DFT results

an isolated pair of neutral B and Sb atoms, lowest electronic state found, spin-unrestricted
functional: scalar-relativistic r²SCAN
net number of unpaired spins (1.6 Å apart): 0.00
net number of unpaired spins (1.8 Å apart): 2
net number of unpaired spins (2 Å apart): 2

Ga + Pd system (two neutral atoms in free space), lowest-lying state found, unrestricted orbitals
functional: scalar-relativistic Hartree-Fock
remark: unlike r2SCAN's
net number of unpaired spins (0.7 Å apart): 3
net number of unpaired spins (0.8 Å apart): 3
net number of unpaired spins (1.1 Å apart): 3

an isolated pair of neutral F and I atoms, lowest electronic state found, spin-unrestricted
functional: scalar-relativistic r²SCAN
net number of unpaired spins (0.2 Å apart): 2
net number of unpaired spins (0.25 Å apart): 2
net number of unpaired spins (0.3 Å apart): 0.00
net number of unpaired spins (0.35 Å apart): 0.00
net number of unpaired spins (0.4 Å apart): 0.00
net number of unpaired spins (0.45 Å apart): 0.00

K + Os system (two neutral atoms in free space), lowest-lying state found, unrestricted orbitals
functional: scalar-relativistic r²SCAN
net number of unpaired spins (1.3 Å apart): 1
net number of unpaired spins (1.4 Å apart): 1
net number of unpaired spins (1.5 Å apart): 1
net number of unpaired spins (1.6 Å apart): 1
net number of unpaired spins (1.8 Å apart): 1
net number of unpaired spins (2 Å apart): 3

Ne + Sb system (two neutral atoms in free space), lowest-lying state found, unrestricted orbitals
functional: scalar-relativistic r²SCAN
net number of unpaired spins (1.8 Å apart): 1
net number of unpaired spins (2 Å apart): 3
net number of unpaired spins (2.2 Å apart): 3
net number of unpaired spins (2.4 Å apart): 3
net number of unpaired spins (2.6 Å apart): 3
net number of unpaired spins (2.8 Å apart): 3

Be + Cs system (two neutral atoms in free space), lowest-lying state found, unrestricted orbitals
functional: scalar-relativistic CCSD(T)
remark: unlike r2SCAN's
net number of unpaired spins (0.45 Å apart): 1
net number of unpaired spins (0.5 Å apart): 1
net number of unpaired spins (2 Å apart): 1

Sn + Tl system (two neutral atoms in free space), lowest-lying state found, unrestricted orbitals
functional: scalar-relativistic r²SCAN
net number of unpaired spins (1 Å apart): 1
net number of unpaired spins (1.1 Å apart): 1
net number of unpaired spins (1.2 Å apart): 1
net number of unpaired spins (1.3 Å apart): 1
net number of unpaired spins (1.4 Å apart): 1
net number of unpaired spins (1.5 Å apart): 1

He + Te system (two neutral atoms in free space), lowest-lying state found, unrestricted orbitals
functional: scalar-relativistic r²SCAN
net number of unpaired spins (2.4 Å apart): 2
net number of unpaired spins (2.6 Å apart): 2
net number of unpaired spins (2.8 Å apart): 2
net number of unpaired spins (3 Å apart): 2

an isolated pair of neutral F and Ti atoms, lowest electronic state found, spin-unrestricted
functional: scalar-relativistic PBE0
remark: unlike r2SCAN's
net number of unpaired spins (1.4 Å apart): 1

Be + Ga system (two neutral atoms in free space), lowest-lying state found, unrestricted orbitals
functional: scalar-relativistic LDA
remark: unlike r2SCAN's
net number of unpaired spins (0.7 Å apart): 1
net number of unpaired spins (0.8 Å apart): 1
net number of unpaired spins (1.8 Å apart): 1

W + Pb system (two neutral atoms in free space), lowest-lying state found, unrestricted orbitals
functional: scalar-relativistic PBE0
remark: unlike r2SCAN's
net number of unpaired spins (1.2 Å apart): 0.00

Cr + Xe system (two neutral atoms in free space), lowest-lying state found, unrestricted orbitals
functional: scalar-relativistic Hartree-Fock
remark: unlike r2SCAN's
net number of unpaired spins (0.7 Å apart): 2
net number of unpaired spins (1.5 Å apart): 6
net number of unpaired spins (1.6 Å apart): 6
net number of unpaired spins (1.8 Å apart): 6